{"formula": "Tc2 Th1", "sg": "P63/mmc, hexagonal", "case": "(10-10) facet", "xc": "r²SCAN", "surface energy [J/m²]": 1.91}
{"formula": "manganese monoxide (MnO)", "sg": "P1, triclinic", "xc": "HSE", "band gap by HSE06 [eV]": 1.02, "lab value": "MnO (Fm-3m): band gap 3.7 eV"}
{"formula": "In2 O7 Sr1 Ta2", "sg": "C2/m, monoclinic", "xc": "r2SCAN+rVV10", "net moment [μB per atom]": 0.00}
{"formula": "Li2 O4 Ti1 V1", "sg": "P4122, tetragonal", "case": "no spin", "xc": "r2SCAN+U", "volume [Å³ per atom]": 8.6}